DFT results

- Ni4CoGeO8 (F-43m), start: r²SCAN+U: G0W0@r²SCAN+U with spin-orbit coupling bandgap from single-shot GW on top of r²SCAN+U with SOC 1.32 eV, energy separation between spin-up and spin-down CBMs from one-shot GW on r2SCAN+U with spin-orbit interaction 2.41 eV